Compound  System  Theory  Remark  Result
a-In-Zn-O (cation ratio In:Zn = 1:2)  O atom (bonded to 4 In; 3.22 Å from the defect) at an O vacancy holding two H (charge +2; as one H on metal and a hydroxyl; the missing O was bonded to 2 In and 2 Zn; nearest metals Zn at 1.9 Å, In at 2.4 Å, Zn at 2.7 Å, In at 2.7 Å and Zn at 3.1 Å)  r2SCAN meta-GGA  such values missed their lab check; a learned potential made the glass  ¹⁷O quadrupolar coupling constant C_Q 2.02 MHz; EFG asymmetry parameter η 0.21
a-In-Zn-O (cation ratio In:Zn = 2:1)  O atom (bonded to 1 In and 3 Zn; to 2 In and 3 Zn without the defect; 3.71 Å from the defect) at interstitial H (charge -1; as H on metal; nearest metals In at 1.8 Å, Zn at 2.2 Å, Zn at 2.5 Å, In at 2.7 Å and In at 3.0 Å)  HSE06 on r2SCAN geometries  such values missed their lab check; a learned potential made the glass; usually not the lowest form at this charge; includes a lasting rearrangement of the glass  ¹⁷O quadrupolar coupling constant C_Q 1.73 MHz
amorphous In-Ga oxide (In:Ga = 3:1)  O atom (bonded to 4 In; 3.28 Å from the defect) at an O vacancy holding one H (charge +1; as H on metal; the missing O was bonded to 3 In and 1 Ga; nearest metals In at 2.0 Å, In at 2.1 Å, Ga at 2.1 Å, In at 2.7 Å and Ga at 3.7 Å)  r2SCAN meta-GGA  such values missed their lab check; a learned potential made the glass  ¹⁷O quadrupolar coupling constant C_Q -3.31 MHz; EFG asymmetry parameter η 0.57
a-In-Ga-O (cation ratio In:Ga = 1:5)  O atom (bonded to 3 Ga; 3.25 Å from the defect) at an O vacancy (charge +2; the missing O was bonded to 3 Ga; nearest metals Ga at 1.8 Å, Ga at 1.9 Å, Ga at 3.3 Å, Ga at 3.5 Å and Ga at 3.6 Å)  r2SCAN meta-GGA  such values missed their lab check; a learned potential made the glass; includes a lasting rearrangement of the glass  ¹⁷O quadrupolar coupling constant C_Q 7.40 MHz; EFG asymmetry parameter η 0.28
amorphous 1:4:1 indium-gallium-zinc oxide  O atom (bonded to 1 In, 1 Ga and 1 Zn; 2.57 Å from the defect) at interstitial H (charge -1; as a hydroxyl; nearest metals Ga at 2.5 Å, Ga at 2.6 Å, In at 2.8 Å, Ga at 2.8 Å and Ga at 3.6 Å)  HSE06 on r2SCAN geometries  such values missed their lab check; a learned potential made the glass; metals trap two of the electrons, and in HSE06 such forms are almost never as stable as charge +1  ¹⁷O quadrupolar coupling constant C_Q 5.49 MHz
a-Ga-Zn-O (cation ratio Ga:Zn = 5:1)  O atom (bonded to 3 Ga; 2.65 Å from the defect) at an O vacancy holding one H (charge +1; as H on metal; the missing O was bonded to 2 Ga and 1 Zn; nearest metals Ga at 2.0 Å, Ga at 2.0 Å, Zn at 2.6 Å, Ga at 3.1 Å and Ga at 3.3 Å)  r2SCAN meta-GGA  such values missed their lab check; a learned potential made the glass  ¹⁷O quadrupolar coupling constant C_Q 6.15 MHz; EFG asymmetry parameter η 0.07
amorphous 2:1:2 indium-gallium-zinc oxide  O atom (bonded to 1 Ga and 3 Zn; 2.74 Å from the defect) at an O vacancy (charge 0; the missing O was bonded to 1 In, 1 Ga and 1 Zn; nearest metals Ga at 1.7 Å, Zn at 1.8 Å, Zn at 2.6 Å, In at 2.9 Å and Ga at 3.7 Å)  LAK on r2SCAN geometries  such values missed their lab check; a learned potential made the glass  ¹⁷O quadrupolar coupling constant C_Q -3.78 MHz
a-Ga-Zn-O (cation ratio Ga:Zn = 1:2)  O atom (neighbours Ga at 1.87 Å (which has 4 O), Zn at 1.96 Å (4 O), Zn at 2.03 Å (4 O), Zn at 2.12 Å (4 O); 2.69 Å from the defect) at an O vacancy (charge +2; the missing O was bonded to 1 Ga and 2 Zn; nearest metals Zn at 2.3 Å, Zn at 2.6 Å, Ga at 2.9 Å, Zn at 3.1 Å and Zn at 3.1 Å)  r2SCAN meta-GGA  such values missed their lab check; a learned potential made the glass  ¹⁷O quadrupolar coupling constant C_Q 2.66 MHz; EFG asymmetry parameter η 0.81
a-In-Zn-O (cation ratio In:Zn = 1:1)  O atom (bonded to 1 In and 3 Zn; 3.66 Å from the defect) at an O vacancy (charge 0; the missing O was bonded to 1 In and 3 Zn; nearest metals In at 1.9 Å, Zn at 2.0 Å, Zn at 2.3 Å, Zn at 2.4 Å and In at 2.9 Å)  HSE06 on r2SCAN geometries  such values missed their lab check; a learned potential made the glass; it may ionize in a larger cell  ¹⁷O quadrupolar coupling constant C_Q 1.69 MHz
amorphous In-Ga-Zn oxide (In:Ga:Zn = 5:1:3)  O atom (bonded to 4 In; to 3 In without the defect; 2.93 Å from the defect) at an O vacancy holding one H (charge -1; as H on metal; the missing O was bonded to 2 In and 2 Zn; nearest metals In at 1.6 Å, In at 2.0 Å, Zn at 2.1 Å, Zn at 3.2 Å and Zn at 3.5 Å)  LAK on r2SCAN geometries  such values missed their lab check; a learned potential made the glass; metals trap two of the electrons, and in HSE06 such forms are almost never as stable as charge +1  ¹⁷O quadrupolar coupling constant C_Q 1.38 MHz
amorphous 2:3:1 indium-gallium-zinc oxide  O atom (bonded to 2 Ga and 1 Zn; 3.32 Å from the defect) at an O vacancy holding one H (charge +1; as H on metal; the missing O was bonded to 1 In, 2 Ga and 1 Zn; nearest metals Ga at 1.8 Å, Zn at 2.2 Å, In at 2.4 Å, Ga at 3.1 Å and Zn at 3.5 Å)  LAK on r2SCAN geometries  such values missed their lab check; a learned potential made the glass; includes a lasting rearrangement of the glass  ¹⁷O quadrupolar coupling constant C_Q 5.84 MHz
amorphous InGaZnO<sub>4</sub> with a low mass density of 5.24 g cm⁻³  O atom (bonded to 2 In, 1 Ga and 1 Zn; 3.09 Å from the defect) at an O vacancy with one H 3.9 Å away (charge -1; as H on metal; the missing O was bonded to 2 In and 1 Ga; the metals nearest to the vacant site are In at 1.6 Å, In at 2.0 Å, In at 2.9 Å, In at 3.5 Å and Ga at 3.5 Å)  r2SCAN meta-GGA  such values missed their lab check; a learned potential made the glass; metals trap two of the electrons, and in HSE06 such forms are almost never as stable as charge +1  ¹⁷O quadrupolar coupling constant C_Q 1.86 MHz; EFG asymmetry parameter η 0.52